Calculated properties

When a Zn atom (bonded to 4 O; 3.58 Å from the defect) at an O vacancy (charge 0; the missing O was bonded to 2 In and 2 Zn; nearest metals Zn at 1.7 Å, In at 1.8 Å, In at 2.5 Å, Zn at 2.6 Å and Zn at 3.5 Å) in amorphous phase of In-Ga-Zn-O with 1:1:2 cation stoichiometry is calculated with LAK on r2SCAN geometries (remark: such values missed their lab check; a learned potential made the glass; the sign means little, as η is near 1), the quadrupole coupling C_Q of ⁶⁷Zn is 20.6 MHz. When AlMe3 adsorbed on fluorinated anatase TiO2(101), with 5.2 terminal F and 5.2 bridging F per nm² (adsorbed without dissociation, 0.86/nm²) is calculated with rev-vdW-DF2//r2SCAN+rVV10 (remark: not checked against measurements; the gap nearly closes, so it's sensitive to the cell and method; at best metastable, as a reacted form is lower in r2SCAN+rVV10), the adsorption energy (against half a free Al2Me6 molecule) is -0.27 eV.